Calculated properties

Calculations on CaRhNi (space group Imma) with r2SCAN+rVV10 yield a calculated band gap of 0.00 eV.

Calculations on AcScTeO6 (space group P312) with revTPSS (remark: doubtful) yield a hole eff. mass (directional harmonic avg.) of 1.836 m₀.

With optB88-vdW, we obtain for Ti2Rh2AsP (space group P-4m2) (on the lattice of Zr2Rh2AsP) a calculated smallest valence-to-conduction band gap at the same k-point of 0.832 eV.

Calculations on In2GaN2As (space group P3m1) with PBEsol yield a V/N of 17.6 Å³ per atom.

Calculations on Y2HfO5 (space group C2/c) with r2SCAN+D3(BJ)-ATM yield an average ε∞ of 3.926 and a n∞ (orientational average) of 1.982.

Calculations on InGa4P5 (space group No. 44) (in the InGa4As5 lattice) with PBEsol yield a calculated smallest valence-to-conduction band gap at the same k-point of 0.564 eV.

Calculations on GaAlP2 (space group No. 115) (+1% (001) biaxial strain, out-of-plane dimension fixed) with TPSS yield an E_strained − E_unstrained of 2.207 meV/atom and an avg. in-plane stress (+ = tension) of 1.773 GPa.

Calculations on InAl2As3 (space group No. 44) (biaxial ε∥ = -2.4%, (001) plane) with PBEsol yield a V/N of 23.9 Å³ per atom.

Calculations on Sn5CdSe6 (space group No. 12) with optB88-vdW (remark: doubtful: it includes the strain energy of another functional's geometry) yield an enthalpy of formation of -0.49 eV atom⁻¹.

With DD-r2SCANH, we obtain for Bi2Se2IBr (space group No. 6) (+1.6% uniaxial strain parallel to [001]) a calculated band gap of 2.15 eV.

With PBEsol, we obtain for Ga3B2As4Sb (space group No. 44) a minimum optical phonon frequency ω_min at the Γ point (imaginary modes negative) of 45.83 cm-1.

Calculations on Rb2Be2Br5Cl (space group No. 8) with HSE06 yield a calculated band gap of 5.56 eV.